Computed values

crystal & symmetry & functional & average Bader volume of Mg [Å3] & average Bader volume of Ir [Å3] \\
\hline
Mg13Ir & C2/m & r2SCAN & 15.7 & 82.0 \\